fourth transition state in the aqueous cleavage of the Si-O bond of Si(OH)3-OHf(OH)3 (a cluster model of a silicate of Hf) by H3PO4, 3 further explicit waters, etchant at 1 mol/L, associative path; at this point: Si-O breaks by B3LYP-D4/C-PCM -> internuclear distance of the scissile Si–O bond to the leaving group 2.263 Å, abs(ν_imag) 131 cm^-1
TS2 for aqueous Si–O hydrolysis of Si(OSiH3)2(OH)-OH (SiO2 cluster model) by H2O, 3 further explicit waters, in pure water, associative path; at this point: 2 H transfers by B3LYP-D4/C-PCM -> internuclear distance of the scissile Si–O bond to the leaving group 1.702 Å, abs(ν_imag) 645 cm^-1